amorphous oxide with a metal composition of In:Ga:Zn = 1:1:4, O atom (bonded to 2 Ga and 1 Zn; 2.77 Å from the defect) at an O vacancy with one H 3.8 Å away (charge -1; as H on metal; the missing O was bonded to 1 In, 1 Ga and 2 Zn; the metals nearest to the vacant site are Zn at 1.6 Å, In at 1.6 Å, Zn at 2.1 Å, Zn at 2.4 Å and Ga at 2.9 Å) by HSE06 on r2SCAN geometries (remark: such values missed their lab check; a learned potential made the glass; it may ionize in a larger cell; metals trap two of the electrons, and in HSE06 such forms are almost never as stable as charge +1) => ¹⁷O quadrupolar coupling constant C_Q 5.07 MHz
gas-phase dissociative electron attachment e⁻ + c-C4H3F5 → C4H3F4 (SMILES F[C]1CC(F)C1(F)F) + F⁻, parent molecule: 1,1,2,2,3-pentafluorocyclobutane by CCSD(T)//ωB97X-D3(BJ) (remark: not checked against measurements) => 0 K thermochemical limit for the reaction 1.75 eV
the gas-phase ligand exchange GeCl4 + BBr3 → GeBrCl3 + BBr2Cl by transition-state theory with Eckart tunneling on ωB97M-V//ωB97X-D3(BJ) (remark: not checked against measurements) => log10(k∞/cm³ molecule⁻¹ s⁻¹) at 100 °C -29.5, log10(k∞/cm³ molecule⁻¹ s⁻¹) at 200 °C -26.4, log10(k∞/cm³ molecule⁻¹ s⁻¹) at 300 °C -24.4, log10(k∞/cm³ molecule⁻¹ s⁻¹) at 400 °C -22.9
a Ge vacancy near the interface of SiO2 on Ge(001), 4.9 Å into the Ge from interface 1, at a site bonded to 4 Ge by HISS (remark: one site in one model; one charge is only metastable; not converged with the cell's size; the same calculation in HSE06 missed its lab check) => ε(+1/0) − E_VBM, Ge -0.10 eV
bare (0001) β-Si3N4, Cl atom (in Cl3Si; bonded to Si; one of 3 alike) of the adsorbed product of the step SiCl3* → SiCl2* + Cl* (earlier: Si2Cl6 dissociates at its bond to SiCl3; SiCl3 = trichlorosilyl), coverage 0.67 per nm² by r2SCAN ΔSCF on r2SCAN+rVV10 geometries (remark: not checked against measurements; the surface is metastable, as it has a lower form; the product may have lower forms) => Cl 2p3/2 binding energy shift relative to Cl bonded to Si in gas-phase Si2Cl6 -1.88 eV, initial-state term of ΔEB(Cl 2p3/2) relative to Cl attached to Si in Si2Cl6 gas -0.86 eV, Cl 2p3/2 BE shift due to final-state effects, referenced to Cl bound to Si in Si2Cl6 vapor -1.02 eV
(Ge)(O)(Si)Si dangling-bond center, with the DB on the central Si, near the SiO2/Si0.5Ge0.5(001) interface (Si0.5Ge0.5 coherently strained to Si), 0.7 Å into the Si0.5Ge0.5 from interface 2, total charge 0, reaction: Si-H + H′2 → Si-H′ + HH′ by RPBE (remark: one path at one site in one model; the products have a lower arrangement; the same calculation in HSE06 missed its lab check) => ETS − EFS 1.39 eV
H_i near the Si3N4/GaN interface, both polar faces of GaN, 4.9 Å into the GaN from interface 2, the N face, (000-1), of GaN against Si3N4, bonded to 1 N at charge +1, bonded to 3 Ga at charge -1 by HISS (remark: one site in one model; a metastable level in HSE06; the same calculation in HSE06 missed its lab check) => (0/-1) charge transition level above the VBM of GaN 2.41 eV
Si-terminated Mo3Si(110) with one Mo atom 2.4 Å below the surface replaced by Sc by BEEF-vdW on rescaled rev-vdW-DF2 geometries (remark: the same calculation in rev-vdW-DF2 missed its lab check on pure metals) => substitution energy of Sc for Mo relative to bulk Sc and bulk Mo 0.27 eV, segregation energy ΔE_seg referenced to a like site 4.1 Å beneath the surface (negative values favour this site) 0.29 eV
bare Si0.5Ge0.5(100), with buckled dimers (p(2×2)), one impact of a neutral 25 eV Ar atom, incident along the normal, on a line that passes 0.80 Å from Ge at the top and 1.81 Å from Ge 1.5 Å below the top, slab at 0 K by r2SCAN molecular dynamics (remark: one trajectory, not a mean) => end-of-run kinetic energy of the non-escaping atoms at t = 538 fs 4.85 eV, change in potential energy ΔU at the end of the trajectory, t = 538 fs 8.95 eV, heat carried away to the surrounding material via damping during the entire 538 fs simulation 6.58 eV
rearranged form of fluorinated α-Al2O3(1-102), with terminal F and bridging F, after adsorbing 4.9 HF per nm², removal of one surface atom as AlF3(g), 1.22 nm² cell by r2SCAN+rVV10 (remark: not checked against measurements; a rebuilt layer, which a real surface needn't reach; an upper bound) => E_removal (easiest site found, any ligands from the surface) 3.37 eV
uncharged aqueous species [Sn(NO3)(OH)(H2O)], roughly pyramidal, with the ion at the apex, singlet, ligand bound by 2 O; ligand, in any protonation state: nitrate by B3LYP-D4/C-PCM with 12 explicit outer waters (remark: a species may have a lower form) => mean Sn–O_ligand bond distance 2.617 Å, Sn–O(H) bond length (avg.) 2.076 Å, average Sn–OH₂ bond length 2.263 Å, number of hydrogen bonds donated to outer-sphere water molecules 3, number of solute–outer water hydrogen bonds with the solute as acceptor 3
hydroxylated wurtzite ZnO(10-10) (OH_t 3.0 nm⁻², OH_br 3.0 nm⁻², H2O 3.0 nm⁻²), surface O atom (bonded to 3 Zn, and to B of the adsorbate; 1.5 Å below the adsorbate-free surface's top heavy atom) beside the adsorbed product of the step O-H* + BCl3 → O-BCl2* + HCl, coverage 0.75 per nm² by HSE06 ΔSCF on r2SCAN+rVV10 geometries (remark: its lab check passed, but had no case like this; the product may have lower forms) => O 1s BE (vs. E_vac of the adsorbate-free surface, one-point calibration to experiment) 536.29 eV, binding energy offset of the oxygen 1s photoemission peak from the substrate's own peak 1.34 eV
clean GaN(10-10) surface, ordered monolayer of the carboxylic acid C12H24O3 (R-COOH → RCOO* + H*, R = 11-hydroxyundecyl, H* on a surface anion), 3.04 molecules per nm², 1 per cell by rev-vdW-DF2 (remark: not checked against measurements) => reaction energy per molecule relative to the uncoated surface and gas-phase molecules (negative = favorable) -4.29 eV, area-normalized reaction energy with respect to the uncoated substrate and the vapor (negative values favorable) -13.1 eV/nm²
hydroxylated m-HfO2(-111) with terminal and bridging OH coverages of 2.3 and 2.3 nm⁻², O atom (in C3H7AlO; bonded to C and Al, and to Hf of the surface) of the adsorbed product of the step O-H* + O-AlMe(OiPr)* → (O)2Al(OiPr)* + CH4 (earlier: AlMe2(OiPr) monomer binds at O-H and loses Me as CH4), coverage 0.76 per nm² by PBEsol ΔSCF on r2SCAN+rVV10 geometries (remark: its lab check passed, but had no case like this; the product may have lower forms) => O 1s BE (vs. E_vac of the adsorbate-free surface, one-point calibration to experiment) 536.76 eV, binding energy offset of the oxygen 1s photoemission peak from the substrate's own peak 1.42 eV
amorphous In-Zn-O with In:Zn = 2:1, O atom (bonded to 1 In and 3 Zn; 3.74 Å from the defect) at an O vacancy (charge +2; the missing O was bonded to 1 In and 3 Zn; nearest metals Zn at 1.8 Å, Zn at 2.0 Å, In at 2.7 Å, Zn at 2.7 Å and In at 3.3 Å) by HSE06 on r2SCAN geometries (remark: such values missed their lab check; a learned potential made the glass) => ¹⁷O quadrupolar coupling constant C_Q -2.74 MHz
pristine molybdenum (110) substrate, surface Mo atom (bonded to H and 10 Mo; level with the adsorbate-free surface's top heavy atom; one of 2 alike) beside reacted AlH3(NMe3) (split into C3H11AlN (on Mo) and H (on Mo)), coverage 0.89 per nm² by r2SCAN ΔSCF on r2SCAN+rVV10 geometries (remark: its lab check passed, but had no case like this; other products may be lower) => Mo 3d5/2 core-level binding energy (CLBE, Fermi-level reference, aligned to one measured peak) 227.73 eV, binding energy offset of the molybdenum 3d5/2 photoemission peak from the substrate's own peak -0.17 eV, initial-state term of ΔEB(Mo 3d5/2) relative to the substrate line -0.02 eV, core-hole screening contribution to the Mo 3d5/2 BE shift relative to the substrate signal -0.15 eV
a single Hf adatom at an A step (with a square microfacet) of Rh(111) by RPBE (remark: the same calculation in r2SCAN+rVV10 missed its lab check on metal adatoms) => step-foot adsorption energy, E_ads = E(slab+atom) − E(slab) − E(atom) -7.946 eV
interstitial O near the interface of amorphous Al2O3 on amorphous In3GaZn2O8, 2.4 Å into the amorphous In3GaZn2O8 from interface 1, bonded to 2 Ga + 1 O at charge +2, bonded to 2 Ga + 1 Zn at charge -2 by HSE (remark: one site in one model; the defect moves or rebonds away from this site; this method missed its lab check) => trap energy ET − EV for the +1/0 transition, with respect to the a-In3GaZn2O8 valence band 1.11 eV, separation between the amorphous In3GaZn2O8 conduction-band edge and the +1/0 trap level, EC − Et 1.16 eV, trap energy ET − EV for the +1/0 transition, with respect to the a-Al2O3 valence band 0.95 eV, separation between the amorphous Al2O3 conduction-band edge and the +1/0 trap level, EC − Et 4.49 eV
a-In2O3, O atom (bonded to 4 In; 2.46 Å from the defect) at an O vacancy holding two H (charge +2; as one H on metal and a hydroxyl; the missing O was bonded to 4 In; nearest metals In at 2.1 Å, In at 2.1 Å, In at 2.4 Å, In at 2.6 Å and In at 3.5 Å) by LAK on r2SCAN geometries (remark: such values missed their lab check; a learned potential made the glass) => ¹⁷O quadrupolar coupling constant C_Q -1.79 MHz
amorphous Ga-Zn-O with Ga:Zn = 1:5, O atom (bonded to 1 Ga and 2 Zn; 3.04 Å from the defect) at an O vacancy (charge +2; the missing O was bonded to 1 Ga and 3 Zn; nearest metals Zn at 2.3 Å, Zn at 2.4 Å, Zn at 2.5 Å, Ga at 3.1 Å and Zn at 3.4 Å) by r²SCAN (remark: such values missed their lab check; a learned potential made the glass; includes a lasting rearrangement of the glass) => ¹⁷O quadrupolar coupling constant C_Q -4.89 MHz, quadrupole asymmetry parameter η 0.89
amorphous Ga-Zn-O with Ga:Zn = 2:1, Ga atom (bonded to 4 O; 3.46 Å from the defect) at interstitial H (charge +1; as a hydroxyl; nearest metals Ga at 2.4 Å, Ga at 2.5 Å, Zn at 2.5 Å, Ga at 2.6 Å and Ga at 3.4 Å) by HSE06 on r2SCAN geometries (remark: such values missed their lab check; a learned potential made the glass; includes a lasting rearrangement of the glass) => NQCC C_Q for Ga-71 20.1 MHz
zinc-blende AsGa [F-43m, cubic], nitrogen replacing arsenic paired with an interstitial hydrogen atom, charge 0, spin 1/2, about C3v symmetry, nucleus: N with 1 H at 1.04 Å and 3 Ga at 2.05 Å, part of the defect, 3.23 Å from the atom with the most spin by HSE => isotropic part of the nitrogen-14 hyperfine tensor 48.8 MHz, ¹⁴N anisotropic hyperfine constant b (A∥ = a + 2b) 3.66 MHz, quadrupolar coupling constant CQ for nitrogen-14 -0.13 MHz, η 0.00, Voronoi atomic spin population ρ 0.069 electrons, local s-channel spin population (PAW-sphere projection) 0.016 electrons
cubic MgSe8Zn7 [F-43m, cubic], arsenic replacing zinc, an ordered alloy, on the 4b site with 4 Se neighbours at a mean 2.47 Å by HSE (remark: a charge may not be stable; the host's gap may be too narrow) => (2+/+) defect level above the top of the valence band 0.19 eV, (2+/+) defect level below the bottom of the conduction band 2.30 eV
tetragonal AlInP2 [P-4m2, tetragonal], iron replacing indium by r2SCAN with HSE06 band edges (remark: this method missed its lab check on levels) => ZPL energy for electron capture by the 0 charge state 1.14 eV, relaxation energy for electron capture in charge state 0 0.15 eV, ⟨ħω⟩ (e⁻ capture, initial q = 0) 38 meV, lower-bound estimate of the Huang–Rhys parameter S for electron trapping in charge state 0 4.1, classical CC-diagram barrier to nonradiative electron trapping by a defect of charge 0 1.60 eV, full width at half maximum of the emission band at 300 K for electron capture at charge 0 0.23 eV
a 4-layer stack of GaS in AbbA BccB CaaC BccB stacking, sites lettered from the bottom, anions in capitals by HSE06 on r2SCAN+rVV10 geometries (remark: not checked against measurements) => average electrostatic potential at the atoms of layer 2 relative to those of layer 1 (layers numbered from the bottom) 0.2 mV, average electrostatic potential at the atoms of layer 3 relative to those of layer 2 (layers numbered from the bottom) -7.0 mV, average electrostatic potential at the atoms of layer 4 relative to those of layer 3 (layers numbered from the bottom) -0.1 mV
Mo2C [Pbcn], dissolved Ag, rich limits set by the pure elements or spontaneous vacancies, ignoring other compounds by RPBE on r2SCAN geometries (remark: the same calculation in r2SCAN missed its lab check) => Mo-rich equilibrium activation enthalpy of diffusion via V_Mo, with its most stable site as the zero of energy 4.96 eV, equilibrium activation energy Q for diffusion via Mo vacancies in the C-rich limit, measured from its lowest-energy site 4.68 eV
bare Ru(0001), band of the up-and-down vibration of H bonded to three Ru (mixed with the in-plane vibration of H bonded to three Ru; 3 modes per cell) at the reacting site before the step SiH2* → SiH* + H* (earlier: SiH4 dissociates at its bond to H, then the fragment gives H to the face), 1.0 nm² cell by GGA-PBEsol (remark: not checked against measurements; one H had left the Si atom beforehand, which the equation doesn't show) => IR intensity per cell from the dynamic dipole normal to the surface 0.0 km/mol
bare monoclinic ZrO2(001), etch step *OH + *OH → *O + H2O(g) (H2O forming from OH and a neighbouring OH; once the site has reacted with 2 HBr), 1.07 nm² cell by ωB97M-V//r2SCAN+rVV10 (remark: not checked against measurements; the initial surface may have a lower form; the surface is metastable, as it has a lower form) => ΔE_rxn including desorption of the products 1.47 eV
pristine (0001) facet of Co, ordered monolayer of the carboxylic acid C13H10O2 (R-COOH → RCOO* + ½ H2, R = biphenyl-4-yl), 3.17 molecules per nm², 1 per cell by r2SCAN+rVV10 on rev-vdW-DF2 geometries (remark: this kind of calculation missed its lab check; such changes were mostly too negative) => work function shift ΔΦ on coating -1.41 eV
β-Ga2O3 [C2/m, monoclinic], chlorine replacing oxygen paired with lithium replacing gallium, charge 0, spin 1/2, on the Ga site with 4 O at a mean 1.84 Å and the O site with 3 Ga at a mean 1.91 Å, about C1 symmetry, nucleus: Li with 3 O at 1.78 to 1.88 Å and 1 Cl at 2.27 Å, part of the defect, 1.88 Å from the atom with the most spin by DD-PBE0 on HSE06 geometries (remark: the sign means little, as η is near 1) => ⁷Li quadrupole coupling constant (QCC) -0.31 MHz
bare W(110), band of the antisymmetric C-H stretch of CH2 bonded to C and Ru (2 modes per cell) at the reacting site after the step Ru(dmbd)(CO)3 → Ru(dmbd)(CO)2* + CO* (dmbd = 2,3-dimethylbutadiene), 1.1 nm² cell by rev-vdW-DF2 (remark: such values missed their lab check in r2SCAN+rVV10; the product may have lower forms) => intensity-weighted band center in the harmonic approximation 3117 cm^-1
F-43m AlP with [C_P] = 1.5×10²¹ cm⁻³ (6.25% of P sites), periodic array of neutral dopants, at the undoped r2SCAN lattice, no spin-orbit coupling by r²SCAN (remark: not checked against measurements) => number of mobile holes per impurity atom 1